Computed values

Formula, Space group, Case, Functional, Average displacement of first-nearest-neighbor atoms away from the defect site [Å], max. displacement of host atoms [Å]
rhombohedral AlNi2Ti2Sb, #160, "Vac_Al^{0}, 24-atom simulation cell", PBEsol, 0.051, 0.057
monoclinic AlSc3N4, #12, "Vac_Sc^{0} (site 2 of 2), 32-atom simulation cell", PBE, 0.140, 0.202